[DFT (PBEsol)] TiWMo2Si8 (space group P4/mmm), neutral Si vacancy (next to 1 Mo, 5 Si and 4 Ti), 48-atom cell: density of states within about 0.4 eV of the Fermi level = 0.305 states/eV per atom
[DFT (r2SCAN)] CsCOF3 (space group P21/c), N substituting for O, 1 in 4: substitution energy = 5.18 eV
[DFT (LDA)] Sc3Pd2 (space group P4/mbm), (100) surface, 7.3 Å film: work function = 3.82 eV
[MS-B86bl] BaIn2O4 (space group Fd-3m) (remark: doubtful): hole mass (harmonic mean over directions) = 2.833 m_e